Computed values

According to r2SCAN with HSE06 band edges, a Ca_Zn center in MgZn₇Se₈ in F4̄3m (an ordered alloy, on the 4b site with 4 Se neighbours at a mean 2.47 Å) has an only stable charge of 0.00 e.